formula & symmetry & system & method & remark & result \\
\hline
Pt & Fm$\bar{3}$m & cobalt as a solute on the (111) face, Co substituting for a surface-layer Pt atom at the foot of the close-packed B-type step (triangular microfacet) on unreconstructed vicinal (332), terrace width 12.8 Å, one Co per 8.3 Å of step & PBEsol & - & vertical position with respect to the bulk-terminated step edge (positive upward) -2.22 angstrom; Δx from the unrelaxed step edge (+x towards the lower terrace) 0.92 angstrom; shortest cobalt-platinum distance 2.68 angstrom \\
amorphous In-Zn oxide (In:Zn = 2:1) & - & H atom (of a hydroxyl; nearest O at 0.969 and 2.39 Å; its O has Zn at 2.00 Å (which has 4 O), In at 2.32 Å (6 O), In at 2.46 Å (6 O); H at 2.18 Å) at an O vacancy holding two H (charge +2; as one H on metal and a hydroxyl; the missing O was bonded to 1 In and 2 Zn; nearest metals Zn at 1.7 Å, In at 2.1 Å, Zn at 2.5 Å, In at 3.4 Å and In at 3.5 Å) & LAK on r2SCAN geometries & such values missed their lab check, which had only other elements; a learned potential made the glass & ²H quadrupole coupling C_Q (eQV_zz/h) 0.294 MHz; quadrupole asymmetry parameter η 0.03 \\
rutile SnO$_2$ & P4$_2$/mnm & Cd atom occupying a Sn lattice site, most stable configuration of each charge state & DD-r2SCAN & the supercell may bias an open shell's anisotropy; not checked against measurements & lowest principal elastic dipole moment at charge -1 and E$_F$ = E$_v$ (positive sign: defect expands the lattice) 5.9 eV; second-largest principal value of the elastic dipole tensor P$_{ij}$ at q = -1 with the Fermi level at the valence band edge (positive sign for expansion) 8.8 eV; largest principal value of the elastic dipole tensor in charge state -1 with the Fermi level at the VBM (positive for lattice expansion) 13.3 eV \\
low-cristobalite SiO$_2$(101) carrying 4.9 single (Q³) SiOH groups per 100 Å² & - & reaction Sn-O-H* + LaCp3 → Sn-O-La(C5H5)2* + CpH (next cycle's ligand exchange; following O-H* + SnCl4 → O-SnCl3* + HCl and then O-SnCl3* + H2O → O-SnCl2(OH)* + HCl and then O-SnCl2(OH)* + H2O → O-SnCl(OH)2* + HCl and then O-SnCl(OH)2* + H2O → O-Sn(OH)3* + HCl; the grafted Sn is bonded to one O and one OH of the surface), cell area 1.63 nm² & r2SCAN+rVV10 & the starting surface has a lower form & top of the slab's occupied states referenced to vacuum after the step once any gaseous product has left -5.79 eV; lowest unoccupied eigenvalue of the final-state slab (E$_{vac}$ = 0, any gas-phase product removed) -2.69 eV; change in outward dipole moment per cell from the pre-reaction to the post-reaction surface (any gaseous product removed) 0.19 e Å \\
Al1 As4 In3 & P$\bar{4}$3m & K atom occupying an Al lattice site, ordered phase of the alloy & HSE06 & - & lowest charge state that is stable -2 e \\
aqueous species Pd(C$_2$H$_7$NO)$_2$²⁺ & - & square planar, singlet, ligand bound by 2 alcohol OH and 2 amine N, protonated at coordinated alcohol O ×2; ligand, in any protonation state: ethanolamine & ωB97M-V/SMD//B3LYP-D4 with no outer waters & - & HOMO energy -10.340 eV; lowest unoccupied MO energy (orbital may be spatially diffuse) -0.263 eV; implicit solvation energy -824.6 kJ mol⁻¹; total dipole moment (COM origin) 4.57 D \\
4H-SiC & P63mc & Sc on Si's site next to Sc on Si's site, 4H polytype, charge -1, spin 1/2, on the quasi-cubic site of Si and the quasi-cubic site of Si, about C1 symmetry, nucleus: Sc with 4 C at 2.09 to 2.13 Å, part of the defect, 2.12 Å from the atom with the most spin & HSE06 & transition-metal guests' couplings missed their lab check & ⁴⁵Sc principal hyperfine coupling constant (smallest in magnitude) 5.00 MHz; scandium-45 principal hyperfine parameter of second-largest magnitude 6.46 MHz; largest-magnitude principal value of the ⁴⁵Sc hyperfine tensor 49.1 MHz; core-polarisation contribution to A$_{iso}$(⁴⁵Sc) -6.02 MHz \\
ferroelectric Pca2_1 ZrO$_2$(001) film sandwiched between Ti-terminated TiN(111) electrodes under short-circuit conditions & - & 8 cation planes thick, rock-salt TiN strained to fit the film, abrupt single-domain model, polarization counted from cubic fluorite, with 1/2 O removed for each outermost cation at its top interface, polarized toward the top interface & r2SCAN+rVV10 & not checked against measurements; a band edge is near the Fermi level in r2SCAN+rVV10, so carriers may spill into the film; electrons in the film probably pin an interface's barrier; a band edge is near the Fermi level in r2SCAN+rVV10, so carriers may spill into the film in the reference capacitor; electrons in the film probably pin an interface's barrier in the reference capacitor & Φ$_n$(top interface) − Φ$_n$(stoichiometric top interface) -0.03 eV \\
one Na atom on free-standing monolayer 1H-MoS2 with two S vacancies, one in each face and as close as they can be, at 4% biaxial tension & - & at the transition state for passing through & r2SCAN+rVV10 & the highest hop lies on one face, not in the crossing & vertical distance from the sheet midplane 2.11 angstrom; q$_{Bader}$(Na) 0.89 e; distance of closest approach between Na and S atoms 2.91 angstrom; distance of closest approach between Na and Mo atoms 3.41 angstrom; sheet distortion energy (E$_{dist}$) 2.74 eV \\
β-Ga$_2$O$_3$ & - & Rh atom occupying a Ga lattice site, charge +1, spin 1/2, on the Ga site with 6 O at a mean 2.00 Å, about Cs symmetry, nucleus: O with 2 Ga at 1.86 to 1.98 Å and 1 Rh at 1.97 Å, 1.97 Å from the atom with the most spin, mean of 2 alike & DD-PBE0 on HSE06 geometries & - & isotropic hyperfine interaction with the oxygen-17 nucleus -5.96 MHz; A$_{dip}$(¹⁷O) (A∥ = A$_{iso}$ + 2A_dip) -8.09 MHz; e²qQ/h for ¹⁷O 6.06 MHz; spin density integrated over the atom's Voronoi cell 0.036 electrons \\
amorphous In-Ga oxide (In:Ga = 3:1) & - & O atom (bonded to 3 In and 1 Ga at 2.00 to 2.26 Å), defect-free, quenched sample 5 & HSE06 on r2SCAN geometries & such values missed their lab check; a learned potential made the glass & oxygen-17 quadrupolar coupling C_Q -0.69 MHz \\
a shorted capacitor of tetragonal (P4mm) BaTiO3 (001) on SrO-ended SrRuO3(001) and under Al(001) & - & 17 cation planes thick, ending in TiO2, cubic perovskite SrRuO3 and fcc Al strained to fit the film, abrupt single-domain model, polarized away from the top interface, at the interface that the polarization points toward & r2SCAN+rVV10 & not checked against measurements; an electrode reconstructed & areal density of Ti(film)–O(electrode) contacts 6.4 per nm²; minimum distance between Ti in the film and O in the electrode 1.80 angstrom; average length of interfacial contacts between Ti atoms of the film and O atoms of the electrode 1.80 angstrom; areal density of O(film)–Sr(electrode) contacts 25.4 per nm²; minimum distance between O in the film and Sr in the electrode 2.86 angstrom; average length of interfacial contacts between O atoms of the film and Sr atoms of the electrode 2.86 angstrom \\